First-principles data

Q: What does r2SCAN give for Hf5In2Rh8Ti in P2/m?
A: The density ρ is 12.28 g cm⁻³, the ⟨d_NN⟩ is 2.673 Å, the unit cell dimension a is 7.880 Å, the unit-cell parameter b is 4.540 Å, the cell length c is 7.994 Å and the β angle of the conventional unit cell is 109.5 degrees.

Q: What does PBEsol give for Ca3Mn2CoRu3P6 in F222?
A: The density ρ is 5.758 g cm⁻³, the ⟨d_NN⟩ is 2.413 Å, the unit cell dimension a is 5.568 Å, the unit-cell parameter b is 9.657 Å, the cell length c is 16.69 Å and the average bond length from Mn to its 4 closest atoms is 2.252 Å.